DFT results

Task: estimate the EAM (force field) result for TiW intermetallic (Cmmm) (uniaxial strain ε = -3% along [010]).
Answer: softest optical mode frequency at q = 0 (negative if unstable) 116.0 cm^-1

Q: What does SevenNet-l3i5 (machine-learned potential) give for LiAg2 intermetallic (P2/m) (uniaxial strain ε = +0.5% along [010])?
A: The softest optical mode frequency at q = 0 (negative if unstable) is 49.96 cm^-1.

Task: estimate the SevenNet-0 (machine-learned potential) result for a freestanding sheet of tungsten vanadium sulfide (WVS4) (biaxially strained in plane by +2.4%).
Answer: softest optical mode frequency at q = 0 (negative if unstable) 102.4 cm^-1

Q: What does GFN1-xTB (tight binding) give for diamond (carbon) ((001) plane strained biaxially by +2%, remaining dimensions unchanged)?
A: The softest optical mode frequency at q = 0 (negative if unstable) is 1266 cm^-1.

Q: What does GGA-PBE give for lithium magnesium antimonide (Li2MgSb) (P4/mmm) (keeping the Li2MgBi lattice)?
A: The softest optical mode frequency at q = 0 (negative if unstable) is 121.7 cm^-1.

Task: estimate the GGA-PBE result for a freestanding sheet of elemental silicon.
Answer: softest optical mode frequency at q = 0 (negative if unstable) -139.2 cm^-1

Task: estimate the GGA-PBE result for tantalum monophosphide (I4_1md) (applied [100]–[001] shear of +2.25%).
Answer: softest optical mode frequency at q = 0 (negative if unstable) 139.2 cm^-1

Task: estimate the Vashishta (force field) result for alpha-quartz silicon(IV) oxide (-1% (0001) biaxial strain).
Answer: softest optical mode frequency at q = 0 (negative if unstable) 116.2 cm^-1

Q: What does PET-OMat-S (machine-learned potential) give for Bi3Pb intermetallic (Cm)?
A: The softest optical mode frequency at q = 0 (negative if unstable) is 43.57 cm^-1.

Task: estimate the PET-OMat-S (machine-learned potential) result for tin silicide (SnSi11) (R3).
Answer: softest optical mode frequency at q = 0 (negative if unstable) 87.41 cm^-1

Q: What does PET-OMat-S (machine-learned potential) give for gray antimony (Sb) (+1.2% (0001) biaxial strain)?
A: The softest optical mode frequency at q = 0 (negative if unstable) is 111.9 cm^-1.

Q: What does PET-OMat-S (machine-learned potential) give for MgAg3 (P63/mmc) (on the lattice of MgCd3)?
A: The softest optical mode frequency at q = 0 (negative if unstable) is 24.31 cm^-1.